{"formula": "B2 ScPt", "sg": "Pm-3m", "case": "(110) surface, 9.2 Å film", "xc": "hybrid DFT (HSE06)", "work function [eV]": 3.68}